Computed values

formula, theory, remark, result
amorphous TaNbTiOx (Ta:Nb:Ti = 66:23:11), r²SCAN+rVV10, a learned potential made the glass, density 6.545 g/cm³; Young's modulus 98.108 GPa; mean coordination of the cations 5.686; mean bond length 1.956 Å; formation energy -3.016 eV/atom
amorphous tin zinc oxide (Sn0.55Zn0.45O1.55), r²SCAN+rVV10, a learned potential made the glass, density 6.34 g/cm³
"amorphous Al-Zr-Hf-O-N (cation ratio Al:Zr:Hf = 38:36:26, N/(N+O) = 0.27)", r²SCAN+rVV10, a learned potential made the glass, density 6.101 g/cm³; Young's modulus 157.883 GPa; mean coordination of the cations 5.552; mean bond length 2.052 Å; formation energy -2.931 eV/atom
amorphous LaHfNbTiOx (La:Hf:Nb:Ti = 41:24:18:17), r²SCAN+rVV10, a learned potential made the glass, density 6.338 g/cm³; Young's modulus 96.026 GPa; mean coordination of the cations 6.415; mean bond length 2.250 Å; formation energy -3.548 eV/atom
amorphous SnGeInGaOx (Sn:Ge:In:Ga = 31:28:22:19), r²SCAN+rVV10, a learned potential made the glass, density 5.77 g/cm³
amorphous aluminum lanthanum oxide (La/(Al+La) = 0.47), r²SCAN+rVV10, a learned potential made the glass, density 4.83 g/cm³
"amorphous Si-Al-O-N (cation ratio Si:Al = 87:13, N/(N+O) = 0.87)", r²SCAN+rVV10, a learned potential made the glass, density 3.03 g/cm³
"amorphous Si-Y-O-N (cation ratio Si:Y = 72:28, N/(N+O) = 0.6)", r²SCAN+rVV10, a learned potential made the glass, density 3.593 g/cm³; Young's modulus 148.538 GPa; mean coordination of the cations 4.606; mean bond length 1.955 Å; formation energy -2.050 eV/atom
"amorphous Sb–Te–Se (48 at.% Sb, 29 at.% Te and 23 at.% Se)", r²SCAN+rVV10, a learned potential made the glass, density 5.71 g/cm³
"amorphous In–Ge–P–Se (20 at.% In, 21 at.% Ge, 12 at.% P and 47 at.% Se)", r²SCAN+rVV10, a learned potential made the glass, density 4.974 g/cm³; Young's modulus 34.314 GPa; mean coordination 3.323; mean bond length 2.564 Å; formation energy -0.300 eV/atom
"amorphous Ge–Te–Se (47 at.% Ge, 27 at.% Te and 26 at.% Se)", r²SCAN+rVV10, a learned potential made the glass, density 5.12 g/cm³
amorphous Si85Sc9Ta6 oxynitride with 18% N, a learned potential, -, density 2.848 g/cm³; number density 71.908 atoms/nm³; mean coordination of the cations 4.164
"amorphous As–Te–Se (45 at.% As, 29 at.% Te and 26 at.% Se)", r²SCAN+rVV10, a learned potential made the glass, density 4.97 g/cm³
"amorphous Fe–Ge–B (80 at.% Fe, 8 at.% Ge and 12 at.% B)", r²SCAN, a learned potential made the glass, density 7.53 g/cm³
amorphous InZnSiOx (In:Zn:Si = 70:16:14), r²SCAN+rVV10, a learned potential made the glass, density 6.106 g/cm³; Young's modulus 102.404 GPa; mean coordination of the cations 5.225; mean bond length 2.079 Å; formation energy -1.950 eV/atom
amorphous Zn78Si22 oxide, r²SCAN+rVV10, a learned potential made the glass, density 4.71 g/cm³